Calculated properties

tetragonal FeGaAlSe4 in No. 82, gap: HSE06, wavelength: 589, thickness: 500 | r²SCAN with independent particles and HSE06's gap | absorption coefficient at 589 nm: 0.00 per μm | limiting solar efficiency of a film 500 nm thick: 5.6 % | electronic permittivity by independent particles: 5.31 | Abbe number: 15.6
triclinic KTl3Cr2V2Cl10F2 in No. 1, gap: HSE06, wavelength: 589, thickness: 500 | r²SCAN with independent particles and HSE06's gap | absorption coefficient at 589 nm: 0.00 per μm | limiting solar efficiency of a film 500 nm thick: 1.1 % | electronic permittivity by independent particles: 3.35 | Abbe number: 29.3